At the LDA level, CaSc2Pt3 [P4/mmm] shows a DOS near E_F (about ±0.2 eV) of 0.552 states/eV per atom. According to PET-OMat-S (machine-learned potential), FeAu3F7 [Cmmm] (remark: doubtful: it relaxed to a cell whose proportions differ from the given one's by over 8%; without LO-TO splitting) has an ω_max(Γ) of 498 cm⁻¹. According to r2SCANh, BiTl2FeO6 [R3] (remark: not the ground state) has a total magnetic moment per atom of 0.5 μ_B/atom. According to PBEsol, PbGe2Br6 [C2/m] (remark: doubtful: it relaxed to a cell whose proportions differ from the given one's by over 8%) has a calculated minimum direct band gap of 2.865 eV. According to HSE06, SrCu [Pm-3m] has a polycrystalline longitudinal elastic wave velocity v_l of 3.192 km s⁻¹, a polycrystalline shear wave velocity of 1.832 km s⁻¹ and a Θ_D (elastic) of 199.0 K. According to PBEsol, Li10Zn4O9 [P42/nmc] (+1% biaxial strain in the (001) plane) has a CBM effective mass of 0.49 m₀. According to HSE06, Sc2Fe9Ga [P4/mmm] has a DOS near E_F (about ±0.4 eV) of 0.441 states/eV per atom, a spin polarization P close to the Fermi level of -43.94 % and a largest single-site spin moment (m_max) of 2.865 Bohr magnetons. Experiment gives GeF4 (I-43m) at ambient pressure a density of 3.148 g/cm³ (solid). Experiment gives GeF4 (cubic, I-43m) at ambient pressure a = 5.485 Å (213 K). According to HSE06+D3, GeF4 [I-43m] (at a pressure of 3 GPa) (remark: doubtful: two programs disagree under rev-vdW-DF2) has an a of 5.139 angstrom, a density of 3.638 g/cc, a ⟨d_NN⟩ of 1.687 angstrom, a minimum first-shell coordination distance d_min of Ge of 1.687 angstrom, a maximum first-shell Ge–neighbour separation r_max of 1.687 angstrom and a volume change of -17.36 %. According to SevenNet-l3i5 (machine-learned potential), TaRhCu4 [F-43m] has a formation enthalpy of -0.1 eV per atom. At the rVV10 level, C14H14B2N2O12Pt [P-1] shows a calculated bandgap of 1.6 eV. According to r2SCAN, Pt2RuAl4 [R3m] has a formation enthalpy of -0.4 eV per atom. According to PBEsol, In2ScAl5N8 [Cm] has an atomic volume of 12 Å³ per atom.